Simulation summary

DFT (r2SCAN) predicts that a defect pair of substitutional magnesium on the silicon site and silicon on the carbon site (Mg_Si–Si_C) in 4H-SiC (4H structure, net charge +4, Cs-symmetric geometry) (remark: further local modes may be missing) has a mean Si–C distance (defect Si to 3 C neighbours) of 1.844 angstrom and a net μ_spin of 0 Bohr magnetons.